Simulation summary

PBEsol+DMFT run on (010)-oriented CoAsS surface (Pmn2₁), slab thickness = 13.6 Å finished: calculated band gap = 0.00 eV; vs experiment: bulk CoAsS (cobaltite, Pca21): band gap 0.75 eV (298 K)
PBEsol run on (112̄0)-oriented HfTiNbN₃ surface (P3m1), slab thickness = 7.7 Å finished: work function = 3.40 eV
WC run on (100)-oriented La₅NS₄ surface (I4/mmm), slab thickness = 8.1 Å (remark: doubtful) finished: density of states within about 0.2 eV of the Fermi level = 0.468 states/eV per atom
rev-vdW-DF2 run on demicheleite-(Cl) (BiSCl), neutral argon interstitial (Arᵢ), cell size N_atoms = 24 finished: largest shift of a host atom = 0.683 Å